DFT results

GGA-PBE predicts that TiVO4 (Pmn21) ((001) in-plane biaxial strain of +1%) has a DOS near E_F (about ±0.4 eV) of 0.346 states/eV per atom, a DOS spin polarization near E_F of 95.99 % and a largest on-site spin moment of 0.979 μ_B.
GFN1-xTB (tight binding) gives zinc-blende SnGe (+1% [111] uniaxial strain, lateral dimensions fixed) an energy difference ΔE with respect to the unstrained lattice of 0.899 meV/atom and a uniaxial stress (tension positive) of 1.004 GPa.
LDA predicts that NiAs-type MoN (P63/mmc) has a DOS near E_F (about ±0.2 eV) of 0.457 states/eV per atom and a mean carrier speed at the Fermi energy of 7.197 10⁵ m/s.
GGA-PBE predicts that Ta2NbN3 (P-6) ((0001) in-plane biaxial strain of -2.4%) has an energy difference ΔE with respect to the unstrained lattice of 27.57 meV/atom and a mean biaxial stress (tension positive) of -16.40 GPa.
r²SCAN predicts that Zr2SiGeO8 (Pmmm) ((010) in-plane biaxial strain of -1.5%) has a calculated smallest direct gap of 2.128 eV.
LDA predicts that CuZnO2 (P-4m2) ((001) in-plane biaxial strain of +2%) has a lattice strain Δd/d_0 of the (001) planes of -3.610 %.
GGA-PBEsol gives Na4SSe (P4/mmm) ((001) in-plane biaxial strain of +1%) a lattice constant a of 4.731 Å, a c of 6.597 Å, a theoretical density of 2.283 g/cm³, a mean distance to the closest neighbouring atom of 2.866 Å, a shortest Na–neighbor distance in the first coordination shell of 2.857 Å and a distance from sodium to the furthest atom in its first coordination sphere of 3.392 Å.
vdW-DF predicts that YSc2InN4 (Pmmm) (remark: doubtful: it includes the strain energy of another functional's geometry) has an E_form of -1.5 eV per atom.